DFT results

## LaMnSiH [P4/nmm]
r2SCAN results
strain at the best match to Fe(001) that keeps its symmetry: 2.1 %
smallest cell that fits Fe(001) within 2%: 140 Å²
strain at the best simple match to Fe(001) that keeps its symmetry: 2.1 %
strain at the best simple match to Fe(001): 2.1 %

## tetragonal spinel copper manganite
r2SCAN results
strain at the best match to Fe(001) that keeps its symmetry: 4.2 %
smallest cell that fits Fe(001) within 2%: 49 Å²
strain at the best simple match to Fe(001) that keeps its symmetry: 4.2 %
strain at the best simple match to Fe(001): 4.2 %

## LaMnSiF [P4/nmm]
r2SCAN results
strain at the best match to Fe(001) that keeps its symmetry: 0.1 %
smallest cell that fits Fe(001) within 2%: 16 Å²
strain at the best simple match to Fe(001) that keeps its symmetry: 0.1 %
strain at the best simple match to Fe(001): 0.1 %

## F$_{15}$Fe$_2$Sc$_3$ [#123]
r2SCAN+U results
strain at the best match to Fe(001) that keeps its symmetry: 2.2 %

## LaMn$_2$Si$_2$ [#139]
r2SCAN results
strain at the best match to Fe(001) that keeps its symmetry: 3.4 %
smallest cell that fits Fe(001) within 2%: 140 Å²
strain at the best simple match to Fe(001) that keeps its symmetry: 3.4 %
strain at the best simple match to Fe(001): 3.4 %